With r²SCAN+D4, we obtain for the (0001) surface of Sb4Te3S3 (space group R3m) a surface energy γ of 0.14 J/m2. With r²SCAN+rVV10, we obtain for the AgGe$_{2}$Te$_{3}$(101) surface (space group Immm) a surface energy γ of 0.46 J/m2.